Computed values

- Si(110), with one H on each top Si atom, etch step (*Si)(*SiH)SiBr2 → the surface without it + SiBr2(g) (SiBr2 leaving; once the site has reacted with 1 HBr), 1.25 nm² cell: r²SCAN+rVV10 (remark: its k-points omit Γ, so the gap may be too wide) E_HOMO − E_vac of the slab before reaction -5.57 eV, E_LUMO − E_vac of the slab before reaction -3.58 eV, vacuum-referenced energy of the slab's highest occupied state after reaction and desorption of any volatile product -5.33 eV, bottom of the slab's unoccupied states relative to vacuum at the end of the step, with any evolved gas removed -3.47 eV
- α-cristobalite SiO2(101) at a hydroxyl coverage of 4.9 nm⁻² (one OH per silanol Si), reaction O-AlMe2* + glycol → O-AlMe(OCH2CH2OH)* + CH4 (co-reactant's ligand exchange; following O-H* + AlMe3 → O-AlMe2* + CH4; the grafted Al is bonded to one O and one OH of the surface), 1.63 nm² cell: r²SCAN+rVV10 E_HOMO − E_vac of the slab before the reaction step -6.67 eV, vacuum-referenced LUMO level of the slab prior to the reaction -1.56 eV, outward dipole moment of the cell at the transition state relative to the unreacted surface 0.77 e Å
- Si0.5Ge0.5(100)(2×1) with two H per dimer (one on each atom), etch step (*Si)SiH3 → *SiH + SiH2(g) (SiH2 leaving; once the site has reacted with 2 H2), at the Si that starts bonded to H at 1.48, H at 1.49, H at 1.49 and Si at 2.35 Å, whose 1.48 Å bond breaks, whose 2.35 Å bond breaks, 1.22 nm² cell: r²SCAN+rVV10 (remark: its k-points omit Γ, so the gap may be too wide; one random arrangement of the alloy) E_HOMO − E_vac of the slab before reaction -5.10 eV, E_LUMO − E_vac of the slab before reaction -3.30 eV
- (010) YF3 with one additional YF3 unit, 1.66 nm² cell: HSE06-D3(BJ)//r²SCAN+rVV10 slab VBM vs. vacuum -10.44 eV, lowest unoccupied state of the slab, referenced to the vacuum level -1.92 eV
- (0001) surface of β-Si3N4 terminated by NH2 (6.0 nm⁻²) and NH (6.0 nm⁻²), etch step (*N)2Si(OH)2 + H2O(g) + H2O(g) → (*N)Si(OH)3 + *NH + H2O(g) (H2O breaking the Si-N back bond, with a second H2O as the proton's relay; once the site has reacted with 1 H2O; the site also has a dative bond to *NH2), 1.50 nm² cell: r²SCAN+rVV10 E_HOMO − E_vac of the slab before reaction -4.41 eV, E_LUMO − E_vac of the slab before reaction -0.59 eV
- hydrogen-terminated germanium (111) with one Ge-H bond per top-layer atom, etch step (*Ge)3GeH + F2(g) → (*Ge)2GeHF + *GeF (F2 breaking the Ge-Ge back bond), 1.25 nm² cell: r²SCAN+rVV10 (remark: its k-points omit Γ, so the gap may be too wide) E_HOMO − E_vac of the slab before reaction -4.69 eV, E_LUMO − E_vac of the slab before reaction -3.21 eV, vacuum-referenced energy of the slab's highest occupied state after reaction and desorption of any volatile product -4.93 eV, bottom of the slab's unoccupied states relative to vacuum at the end of the step, with any evolved gas removed -3.32 eV
- a-InGaZnO4 surface with an areal OH density of 6.9 × 10¹⁴ cm⁻², reaction O-H* + In(NMe2)3 → O-In(NMe2)2* + HNMe2 (first ligand exchange), 1.16 nm² cell: r²SCAN+rVV10 (remark: one patch of a glass that a learned potential made) E_HOMO − E_vac of the slab before the reaction step -5.87 eV, vacuum-referenced LUMO level of the slab prior to the reaction -4.00 eV, outward dipole moment of the cell at the transition state relative to the unreacted surface 0.34 e Å
- fluorinated wurtzite ZnO (0001) surface carrying 5.6 bridging F atoms per nm², etch step *ZnF + HF(g) → *ZnF-F + H (on 1 O), where F is shared with Zn and Zn (HF splitting its H-F bond), at a site with one Zn that starts bonded to O at 1.93, O at 1.93, O at 1.94 and F at 2.07 Å, 1.08 nm² cell: r²SCAN+rVV10 (remark: the polar slab has an unscreened field) E_HOMO − E_vac of the slab before reaction -6.82 eV, E_LUMO − E_vac of the slab before reaction -5.23 eV, outward dipole moment of the cell at the TS relative to the unreacted surface -0.13 e Å
- hydroxylated m-HfO2 (001) surface, bridging OH density 7.6 nm⁻², 1.05 nm² cell: HSE06//r²SCAN+rVV10 slab VBM vs. vacuum -7.82 eV, lowest unoccupied state of the slab, referenced to the vacuum level -1.85 eV
- amorphous Si2N2O terminated with 1.7 NH2, 3.4 OH and 3.4 NH groups per nm², etch step (*N)(*O)2SiF + HF(g) + NH3(g) → (*N)(*O)SiF2 + *OH + NH3(g) (HF breaking the Si-O back bond, with NH3 as the proton's relay), at the Si that starts bonded to F at 1.59, O at 1.62, O at 1.62 and N at 1.70 Å, whose 1.62 Å bond breaks, 1.18 nm² cell: r²SCAN+rVV10 (remark: its edge-sharing tetrahedra may be unusually reactive; one patch of a glass that a learned potential made; one site of one small amorphous model; the surface is metastable, as it has a lower form) vacuum-referenced energy of the slab's highest occupied state after reaction and desorption of any volatile product -6.10 eV, bottom of the slab's unoccupied states relative to vacuum at the end of the step, with any evolved gas removed -1.58 eV, change in supercell dipole along the outward surface normal, from the pre-reaction surface to the post-reaction surface free of gaseous products -0.04 e Å
- NH2/H-terminated AlN(10-10) (one NH2 per surface Al, one H per surface N), reaction N-H* + Ti(OiPr)4 → N-Ti(OiPr)3* + iPrOH (first ligand exchange), 0.93 nm² cell: r²SCAN+rVV10 E_HOMO − E_vac of the slab before the reaction step -5.28 eV, vacuum-referenced LUMO level of the slab prior to the reaction -1.14 eV, vacuum-referenced highest occupied level of the reacted slab once any volatile product has desorbed -5.56 eV, position of the reacted slab's lowest empty electronic state relative to E_vac after release of any product gas -1.59 eV